Calculated properties

According to LDA (VWN), TaNiSi₂ [Pmn2₁] (lattice fixed to that of HfNiSi₂) (remark: doubtful: a control may not isolate what it is meant to, or may not be quite as described) has a DOS near E_F (about ±0.2 eV) of 0.518 states/eV per atom.
At the PBEsol level, VSi [Cmmm] shows a DOS near E_F (about ±0.2 eV) of 0.718 states/eV per atom and a ⟨v_F⟩ of 4.477 10⁵ m/s.
At the PBEsol level, MoSnS₄ [P4̄m2] (lattice fixed to that of HfSnS₄) shows a DOS near E_F (about ±0.2 eV) of 0.874 states/eV per atom.
According to revPBE, CsCl-type NiAl has a DOS near E_F (about ±0.2 eV) of 0.430 states/eV per atom and a ⟨v_F⟩ of 7.153 10⁵ m/s.
According to LDA, InGaNSb [Pmm2] has a DOS near E_F (about ±0.2 eV) of 0.284 states/eV per atom and a ⟨v_F⟩ of 7.550 10⁵ m/s.
According to optB86b-vdW, Fe3Co2Mn [P-3m1] has a DOS near E_F (about ±0.2 eV) of 1.042 states/eV per atom, a spin polarisation near the Fermi level of 26.04 % and a largest single-site spin moment (m_max) of 2.543 Bohr magnetons.
At the LDA level, Sn₄C₃Ge [P3m1] (-2.4% (112̄0) biaxial strain) shows a DOS near E_F (about ±0.2 eV) of 0.134 states/eV per atom, a strain energy of 13.70 meV atom⁻¹ and a mean in-plane stress σ_∥ (positive = tensile) of -5.328 GPa.
At the rSCAN level, Ti3InN4 [Pm-3m] shows a DOS near E_F (about ±0.2 eV) of 0.479 states/eV per atom.
At the r2SCAN level, Ba₂TiRuO₆ [Fm3̄m] (remark: doubtful: the cells may be in different spin or electronic states, so their differences needn't come from the stated change) shows a DOS near E_F (about ±0.2 eV) of 0.677 states/eV per atom.
At the PBEsol level, MoPtNi [Imm2] (+2% [001] uniaxial strain, lateral dimensions fixed) shows a DOS near E_F (about ±0.2 eV) of 0.688 states/eV per atom, a ⟨v_F⟩ of 4.118 10⁵ m/s, a strain energy of 7.511 meV atom⁻¹ and a uniaxial tensile stress (negative in compression) of 8.924 GPa.
At the PBE level, FePtNi₂ [P6̄m2] shows a DOS near E_F (about ±0.2 eV) of 1.059 states/eV per atom, a ⟨v_F⟩ of 2.965 10⁵ m/s, a spin polarisation near the Fermi level of -65.36 % and a largest single-site spin moment (m_max) of 2.720 Bohr magnetons.
According to r2SCAN, LaPt₃Ga₂ [P6/mmm] (+3% (0001) biaxial strain) has a DOS near E_F (about ±0.2 eV) of 0.396 states/eV per atom, a strain energy of 25.49 meV atom⁻¹ and a mean in-plane stress σ_∥ (positive = tensile) of 7.037 GPa.